Simulation summary

α-cristobalite SiO2(101) with 4.9 single silanols per nm², reaction O-H* + YCp3 → O-Y(C5H5)2* + CpH (first ligand exchange), 1.63 nm² cell by transition-state theory on rev-vdW-DF2//r2SCAN+rVV10 (remark: r2SCAN+rVV10 missed its lab check on barriers; the products lie above the transition state) → lg(k/s⁻¹), adsorbed state → TS, at 100 °C 6.6, lg(k/s⁻¹), adsorbed state → TS, at 200 °C 7.9, lg(k/s⁻¹), adsorbed state → TS, at 300 °C 8.8, lg(k/s⁻¹), adsorbed state → TS, at 400 °C 9.4
otherwise clean Si(001)-(2×1) surface, reaction SiHCl* → SiCl* + H* (decomposition of an adsorbed fragment; the group's H moves to a surface Si atom that is bonded to its site) bridging neighbouring atoms of two dimers in one row (Si and Si), surface cell area 2.36 nm² by transition-state theory on HSE06-D3(BJ)//r2SCAN+rVV10 (remark: r2SCAN+rVV10 missed its lab check on barriers; a spin crossing wasn't calculated; a state with two lone dangling bonds may have a lower, spin-polarized form) → log10(k/s⁻¹) at 400 °C 6.6, log10(k/s⁻¹) at 600 °C 8.1, log10(k/s⁻¹) at 800 °C 9.1, log10(k/s⁻¹) at 1000 °C 9.8
clean, fully strained Si0.5Ge0.5(001)-2×1, lattice-matched in plane to Si (strain −2.0%), reaction SiH3CH3(g) → SiH2CH3* + H* (dissociative adsorption) at the two atoms of one dimer (bare Si and bare Si), surface cell area 2.36 nm² by transition-state theory on rev-vdW-DF2//r2SCAN+rVV10 (remark: r2SCAN+rVV10 missed its lab check on barriers; one random arrangement of the alloy) → lg(k/s⁻¹), adsorbed state → TS, at 800 °C 10.2, lg(k/s⁻¹), adsorbed state → TS, at 1000 °C 10.5
β-Si3N4(0001) surface terminated with 6.0 F and 6.0 NH per nm², ligand transfer F* + Si(CH3)4 → CH3* + SiF(CH3)3, which hands CH3 to a top Si atom (originally bonded to 3 N and 1 F), surface unit cell of 1.50 nm² by transition-state theory on r2SCAN+rVV10 (remark: this method missed its lab check on barriers; a lower path may exist) → log10 of the rate coefficient in s⁻¹ for crossing the activation barrier from the adsorbed state, 150 °C -28.4, log10 of the rate coefficient in s⁻¹ for crossing the activation barrier from the adsorbed state, 250 °C -20.6, log10 of the rate coefficient in s⁻¹ for crossing the activation barrier from the adsorbed state, 350 °C -15.3